We ran rSCAN on TaVFe2P2 (Pmn21) (remark: doubtful: it includes the strain energy of another functional's geometry) and found that its energy of mixing from VFeP and TaFeP in the Pnma structure is 6.425 meV/atom.